Calculated properties

ordered W0.5Mo0.5O3 (Pm) by hybrid DFT (HSE06) => computed E_g 2.8 eV
(310) Ti4CO3 surface (Pm-3m) by DFT (r2SCAN) => surface energy per unit area 1.5 J m-2
AgCrP2S6 (R3) by DFT (r2SCAN) => maximum atomic magnetic moment μ_max 2.78 Bohr magnetons, saturation magnetic polarisation J_s 0.17 T, energy by which FM order is favored over the best competing order 1 meV per magnetic atom
Sr3PbSeS3 (P4/mmm) by r2SCAN+rVV10 => K_0 54 GPa
Cu3Ge (I4/mmm) by DFT (r2SCAN) => fraction of the positive contribution to thermal expansion canceled by modes with negative Grüneisen parameters at 300 K (r2SCAN) 0.00 %, direction-averaged CLTE at 300 K (full QHA with r2SCAN) 22.5 ppm/K, Eα² at 300 K (Young's modulus E, mean linear CTE α from r2SCAN) 50.5 J/(m³ K²)
BeGa2GeN4 (I-42m) by hybrid DFT (HSE06) => computed E_g 3.9 eV
Te4S (C2) by r2SCAN+rVV10 => volumetric mass density 5.58 g/cm³, signed distance to the hull of all other phases (positive above) 31 meV per atom, E_coh 2.59 eV/atom
WMoO4 (Cmmm) by r2SCAN+U => volumetric mass density 8.08 g/cm³, signed distance to the hull of all other phases (positive above) -52 meV per atom
Ti3WC4 (C2/m) by DFT (PBEsol) => volume 10 Å3/atom
(001) stannite-type Ag2ZnSnS4 surface by r2SCAN+rVV10 => VBM depth below vacuum 5.3 eV
B2AsP (P-4m2), temperature: 300 by Boltzmann equation in PET-MAD, on a structure that the potential relaxed and DFT didn't => off-diagonal share of the lattice thermal conductivity at 300 K in an MLIP-based BTE calculation 0.04 %, 4ph share of the total scattering rate of heat-carrying phonons at 300 K (phonon BTE with an ML potential) 4.0 %, thermal-conductivity-weighted median phonon mean free path at 300 K from the BTE with a machine-learning interatomic potential 717.0 nm, lattice thermal conductivity along the a axis at 300 K from the Boltzmann transport equation with a machine learning interatomic potential 393.80 W/m-K, lattice thermal conductivity along the b axis at 300 K from the Boltzmann transport equation with a machine-learning potential 393.80 W/m-K, MLIP-based BTE lattice thermal conductivity along c at 300 K 303.75 W/m-K
Ca2MgTe3 (P-3m1) by G0W0 with spin-orbit coupling => computed E_g 3.0 eV
ordered InAs0.875P0.125 (F-43m) by hybrid DFT (HSE06) => computed E_g 0.5 eV
CaSiTeO6 (P-31c), temperature: 300 by Boltzmann equation in the hybrid HSE06 => orientation-averaged phonon thermal conductivity at 300 K calculated with the HSE06 hybrid functional 13.6 W/m-K, lattice contribution to the thermal conductivity at 300 K, minimized over direction (Boltzmann equation, HSE06 hybrid functional) 5.65 W/m-K, highest-to-lowest directional ratio of lattice thermal conductivity κ_l at 300 K obtained by solving the BTE with HSE06 3.12, average phonon linewidth-to-frequency ratio at 300 K from the Boltzmann transport equation with HSE06 0.85 %, proportion of lattice thermal conductivity due to interband phonon tunnelling at 300 K (Boltzmann transport, HSE06) 2.01 %
MgBe2P2 (P-3m1) by r2SCAN+rVV10 => modulus of elasticity in shear 65 GPa, Young's modulus 159 GPa
TaVSi4 (P6422) by DFT (r2SCAN) => net magnetization 0.0 μB/atom
Sc2Pt6Zn11 (R-3m) by DFT (r2SCAN) => volume 15 Å3/atom
Ru6Ag7Ge2Si3 (P4/mmm), spin-orbit: if heavy by DFT (r2SCAN) => r2SCAN square-wire resistivity ρ (w = 8 nm, T = 300 K, any SOC correction included) 15.3 micro-ohm cm
Cs4SnO4 (P-43n) by DFT (r2SCAN) => modulus of elasticity in shear 10 GPa, Young's modulus 27 GPa
CaCo4 (I4/mmm), (110) surface by DFT (r2SCAN) => work function φ 4.0 eV
ordered K0.5Li0.5VSi2O6 (C2/m) by r2SCAN+U => volume 12 Å3/atom
RbTlCu2O2 (P-4m2) by r2SCAN+U => modulus of elasticity in shear 9 GPa, Young's modulus 23 GPa
KDy2CuO4 (P2/m) by r2SCAN+U => K_0 97 GPa
Sr4Hf3Si(BO3)8 (R-3) by DFT (r2SCAN) (remark: without LO-TO splitting) => highest Γ-point phonon frequency 1405 cm⁻¹
Ga4Te5 (R32) by r2SCAN+rVV10 => volume 30 Å3/atom
stannite Cu2CdSnS4 (I-42m), temperature: 300 by r2SCAN+rVV10 => c-axis κ_lat at 300 K from first-principles Boltzmann transport (r²SCAN) 5.57 W/m-K
InSbS3 (Pnma), carriers: electrons by hybrid DFT (HSE06) => HSE06 electron effective mass along the lightest direction 0.25 m_e, effective mass m* of electrons along the axis of largest mass from the HSE06 hybrid functional 2.63 m_e, assured electron DOS mass m_de calculated with the HSE06 hybrid functional 0.86 m_e, HSE06 Fermi surface complexity factor for electrons 1.9, assured Fermi surface complexity factor for electrons from HSE06 1.9, smallest HSE06 direct gap between the first and second conduction bands near the band edge 0.08 eV
(10-10) Ca2Mg(CO3)3 surface (P31c) by DFT (r2SCAN) => VBM depth below vacuum 5.9 eV
ZnSn3O6 (Ia-3) by DFT (r2SCAN) => photon-energy span of the optically clear window above the lowest-lying plasmon mode 0.48 eV, photon-energy span of the hyperbolic band 0.00 eV, C* value in CIELAB colour space 12, CIE L* 41, a* (CIE 1976 L*a*b*) -11, CIE 1976 colour parameter b* 4
La3YW4B16 (Pm) by hybrid DFT (HSE06) => computed minimum vertical gap between the valence and conduction bands 0.47 eV
Sr2CuBi (Fm-3m), temperature: 300, carriers: electrons, doping: 19 by DFT (r2SCAN) => electron mobility μ_e at 300 K along the second-highest-mobility axis (AMSET) 908 cm²/(V s), POP share of the total electron scattering rate at 300 K (pure crystal) 87 %, 1/τ_POP (electrons, pure crystal, 300 K) 10.5 per ps, AMSET carrier mobility at an n-type doping level of 10¹⁹ cm⁻³ and T = 300 K 687 cm²/(V s), electrical conductivity σ calculated with AMSET for 10¹⁹ cm⁻³ electron doping at 300 K 1103 S/cm, electron deformation potential 3.1 eV
Ba2NiTeO6 (C2/m) by r2SCAN+U => maximum atomic magnetic moment μ_max 1.68 Bohr magnetons, saturation magnetic polarisation J_s 0.00 T, energy by which FM order is favored over the best competing order -11 meV per magnetic atom